Computed values

Compound  Case  Method  Remark  ¹⁴N Fermi contact hyperfine constant [MHz]  Dipolar hyperfine coupling T of ¹⁴N (A∥ = A$_{iso}$ + 2T) [MHz]  ∫(ρ↑ − ρ↓) dV over the atom's Voronoi cell [electrons]
w-aluminium nitride  substitutional Ge on the Al site paired with substitutional Hf on the Al site, charge +1, spin 1/2, about C1 symmetry, nucleus: N with 2 Al at 1.87 to 1.88 Å, 1 Ge at 1.94 Å and 1 Hf at 2.05 Å, 1.94 Å from the atom with the most spin  DD-PBE0 on HSE06 geometries  this charge is never the stable one  35.3  5.46  0.116